Computed values

When the band of the symmetric Si-C stretch of CH3 bonded to Si (mixed with the symmetric Si-O stretch of O bonded to two Si; one mode per cell) at the reacting site before the step O-SiMe3* + AlCl3 → O-AlCl2* + SiMe3Cl (earlier: SiMe3(NMe2) binds at O-H and loses NMe2 as HNMe2) on alpha-cristobalite SiO₂ (101) surface carrying 4.9 × 10¹⁴ single silanols/cm² (1.6 nm² cell) is calculated with PBEsol, the avg. bond length (stretching bonds) is 1.864 Å.